First-principles data

Q: What does HSE06 give for the (010) surface plane of PbSnSSe (space group P2_1/m) (4.2 Å film)?
A: The ionization potential (IP) is 5.18 eV.

Q: What does optB88-vdW give for a neutral Ni-on-Hf antisite (NiHf) (14-fold site) in HfPdNiAl (space group P-6m2) (32-atom cell, from the pure elements) (remark: doubtful: it includes the strain energy of another functional's geometry)?
A: The defect formation energy is 2.18 eV.

Task: estimate the optB86b-vdW result for GeAsSe (space group C2/m).
Answer: reciprocal of the direction-averaged inverse hole effective mass 0.396 m0

Q: What does r2SCAN give for CuHg2GaTe2S2 (space group C2)?
A: The mean S–neighbor distance (4 nearest neighbors) is 2.468 Å and the mean Te–neighbor distance (4 nearest neighbors) is 2.719 Å.

Q: What does LDA give for the (100) surface plane of HfTiS4 (space group P2_1) (5.8 Å film) (remark: doubtful: it includes the strain energy of another functional's geometry)?
A: The surface energy σ is 0.35 J/m2.

Task: estimate the r2SCAN+SOC result for a Tl atom occupying a Mg lattice site (TlMg) in Mg2Pt (space group I4/mcm) (1 in 16) (remark: doubtful: it includes the strain energy of another functional's geometry).
Answer: energy of substitution 0.92 eV

Task: estimate the HSE06 result for the (100) surface plane of SrNiGe3 (space group I4mm) (6.5 Å film).
Answer: vacuum work function 3.90 eV

Q: What does r2SCAN+D3(BJ) give for a two-dimensional crystal of Bi2O2BrI (space group P4mm) (1 layer)?
A: The enthalpy of formation is -1.23 eV/atom.

Q: What does SCAN+rVV10 give for Sr2Pt4Si3 (space group C2) (remark: doubtful: the cell's symmetry or starting geometry may have kept it from a lower structure)?
A: The near-Fermi-level density of states (DOS, window half-width ≈ 0.4 eV) is 0.513 states/eV per atom.

Task: estimate the EAM (force field) result for Co6AlAgCu6 (space group Pm).
Answer: isotropic aggregate VS 2.070 km s⁻¹ and Debye temperature ΘD from the average sound velocity 300.4 K

Task: estimate the r2SCAN result for the (110) surface of MnFe2PdNi2 (space group P4mm) (5.5 Å film).
Answer: magnetic moment 2.00 μB per atom

Task: estimate the PBEsol result for a Si atom occupying an Al lattice site (SiAl) in Ag5Al (space group Cm) (1 in 6).
Answer: near-Fermi-level density of states (DOS, window half-width ≈ 0.4 eV) 0.262 states/eV per atom

Task: estimate the DSH result for a neutral missing Ga atom (VGa) (site 2 of 2) in In5Ga2AlN8 (space group P3m1) (48-atom cell).
Answer: calculated width of the largest electronic gap close to EF 0.414 eV, calculated ε(lowest unoccupied) − ε(highest occupied) 0.414 eV, cell spin magnetic moment 3 Bohr magnetons and largest local spin magnetic moment μ_spin 0.664 Bohr magnetons

Task: estimate the PBEsol result for a neutral F vacancy (4-fold site) in RbLi2F3 (space group I4/mmm) (30-atom cell, from the pure elements).
Answer: defect formation energy 6.66 eV

Q: What does r2SCAN give for a neutral interstitial He atom (He(i)) in NiAu4Ag (space group P4/mmm) (24-atom cell)?
A: The maximum change in position of a host atom is 0.467 Å.

Q: What does LDA give for a neutral missing Si atom (VSi) (next to 4 Si) in Sn3Si5 (space group P-4m2) (32-atom cell, Sn-rich) (remark: doubtful: it includes the strain energy of another functional's geometry)?
A: The defect formation energy is 3.20 eV.

Task: estimate the PBEsol+DMFT result for a (100) film of Co3PtNi2 (about 11 Å thick (on the ordered crystal's own axes), with Cu for the outermost Ni).
Answer: largest long-lived d-shell local moment in the paramagnetic state 1.552 Bohr magnetons, highest instantaneous on-site magnetic moment of the d electrons 1.870 Bohr magnetons and mass enhancement m*/m 2.917

Q: What does SevenNet-0 (machine-learned potential) give for PtAg4Cu3 (space group Pmmm)?
A: The Debye temperature ΘD from the average sound velocity is 213.5 K.

Task: estimate the r2SCAN result for GaAl2As3 (space group Cm).
Answer: reciprocal of the direction-averaged inverse hole effective mass 0.222 m0

Task: estimate the HSEsol result for the (10-10) surface plane of GdLa2O3 (space group P-3m1) (6.1 Å film) (remark: doubtful: the result may have an error that comes from the set-up or the analysis).
Answer: largest local spin magnetic moment μ_spin 6.942 Bohr magnetons

Q: What does mBEEF give for the (11-20) surface plane of HfTiN2 (space group P6_3/mmc) (7.7 Å film)?
A: The near-Fermi-level density of states (DOS, window half-width ≈ 0.2 eV) is 0.375 states/eV per atom.

Q: What does HSE06 give for Zr6C3N (space group C2)?
A: The enthalpy of formation is -1.05 eV/atom.

Task: estimate the HSE06 result for In2GaAl2BAs6 (space group Cm).
Answer: theoretical density 4.949 g/cm3, mean NN distance 2.366 Å, lattice parameter along the a axis 20.67 Å, b 3.984 Å, cell length c 7.002 Å and cell angle beta (conventional cell) 108.7 deg

Q: What does optB86b-vdW give for ZrGe2 (space group P6222) (remark: doubtful: it includes the strain energy of another functional's geometry)?
A: The enthalpy of formation is -0.57 eV/atom.

Task: estimate the PBEsol result for a B atom occupying a C lattice site (BC) in a sheet of LiCN4H2O (1 in 4).
Answer: cell spin magnetic moment 1 Bohr magnetons and largest local spin magnetic moment μ_spin 0.090 Bohr magnetons

Task: estimate the RPA@r2SCAN result for Nb2CoIr5 (space group I4/mmm).
Answer: mixing energy relative to NbIr3 and NbCo3 in the Pm-3m structure -8.537 meV atom⁻¹

Q: What does r2SCAN+D4 give for the (010) surface plane of BeHg4Te5 (space group Cm) (6.7 Å film) (remark: doubtful: it includes the strain energy of another functional's geometry)?
A: The surface energy σ is 0.26 J/m2.

Task: estimate the PET-OMat-S (machine-learned potential) result for a neutral missing In atom (VIn) in ScPd2In2 (space group P-3m1) (30-atom cell, from the pure elements).
Answer: defect formation energy 1.89 eV

Task: estimate the HSE06 result for BaTeSe (space group Imm2).
Answer: near-Fermi-level density of states (DOS, window half-width ≈ 0.2 eV) 0.184 states/eV per atom

Q: What does r2SCAN+D4 give for the (11-20) surface of B4P2AsSb (space group R3m) (5.1 Å film)?
A: The vacuum work function is 5.46 eV.

Task: estimate the PBEsol result for the (10-11) surface plane of Nd2CN2O2 (space group P-3m1) (6.2 Å film).
Answer: electron affinity (EA) 2.38 eV

Q: What does r2SCAN give for Fe5Pt2Pd2Ni (space group P4mm)?
A: The mean atomic volume is 13.3 Å^3/atom.